First-principles data

| crystal | space group | method | layer strain when freed [%] | layer spacing in the crystal [Å] | shortest contact between layers [Å] |
|---|---|---|---|---|---|
| Ge1 Se2 Zn1 | #156 | r2SCAN+rVV10 | -1.8 | 6.82 | 3.16 |
| As2 Cu1 Se1 | #156 | r2SCAN+rVV10 | 0.0 | 6.91 | 3.22 |
| AuZnBi | R-3m | r2SCAN+rVV10 | -1.4 | 8.78 | 3.46 |
| Ba2 Mg1 Pd1 | #160 | r2SCAN+rVV10 | 0.0 | 8.54 | 4.85 |
| Rh2TiTe3 | P21/m | r2SCAN+rVV10 | 0.0 | 6.55 | 3.62 |
| Ru2 Y3 | #139 | r2SCAN+rVV10 | -0.6 | 9.65 | 3.88 |
| Nd2 Te5 | #63 | r2SCAN+rVV10 | 0.0 | 22.30 | 4.34 |
| indium sulfide bromide | #156 | r2SCAN+rVV10 | 0.0 | 6.15 | 3.82 |
| O11 Pb9 Ti1 | #75 | r2SCAN+rVV10 | -1.6 | 4.74 | 3.00 |
| molybdenum diselenide | #194 | r2SCAN+rVV10 | 0.0 | 6.55 | 3.75 |
| Te2 Ti3 | #139 | r2SCAN+rVV10 | 0.0 | 8.88 | 4.06 |
| In2 Nb3 S6 | #155 | r2SCAN+rVV10 | 0.0 | 8.11 | 3.45 |
| Ba2PtZn | R3m | r2SCAN+rVV10 | 0.2 | 8.35 | 4.91 |
| Ni2P2Se3S3 | P1 | r2SCAN+rVV10 | 0.0 | 6.49 | 3.78 |
| Ge1 Ni5 Te2 | #139 | r2SCAN+rVV10 | -0.3 | 9.61 | 3.87 |
| zinc indium sulfide | #160 | r2SCAN+rVV10 | 0.0 | 12.22 | 3.38 |
| Hf1 N1 Te1 | #59 | r2SCAN+rVV10 | 0.0 | 10.09 | 4.27 |
| Hf2 P1 Se2 | #166 | r2SCAN+rVV10 | 0.0 | 9.24 | 3.73 |
| As1 F1 Se2 Sr1 | #129 | r2SCAN+rVV10 | -0.2 | 14.12 | 3.32 |
| TaSe2 | P-3m1 | r2SCAN+rVV10 | 0.2 | 6.31 | 3.64 |
| As2 La3 | #166 | r2SCAN+rVV10 | -0.5 | 10.26 | 4.11 |
| IrBi2 | C2/m | r2SCAN+rVV10 | -1.0 | 6.27 | 3.54 |
| Ba2 Rh1 Zn1 | #160 | r2SCAN+rVV10 | 0.7 | 8.35 | 4.87 |
| SrAl | P63/mmc | r2SCAN+rVV10 | 0.6 | 8.41 | 4.65 |
| Al1 I2 Pd5 | #139 | r2SCAN+rVV10 | 0.0 | 9.93 | 3.94 |
| Ba2 Ni1 Ru1 Si2 | #115 | r2SCAN+rVV10 | 0.3 | 9.97 | 4.98 |
| Ba2RhGa | R3m | r2SCAN+rVV10 | 1.2 | 8.73 | 5.02 |
| Ir1 Rh1 Si2 Sr2 | #115 | r2SCAN+rVV10 | 0.0 | 8.74 | 4.43 |
| tantalum carbosulfide | #164 | r2SCAN+rVV10 | 0.0 | 8.62 | 3.59 |
| Ce(HPO3)2 | P-3m1 | r2SCAN+rVV10 | -0.6 | 5.19 | 3.01 |
| Ru1 Y2 | #139 | r2SCAN+rVV10 | -0.6 | 6.49 | 4.01 |
| Ti2PS2 | R-3m | r2SCAN+rVV10 | 0.0 | 8.63 | 3.52 |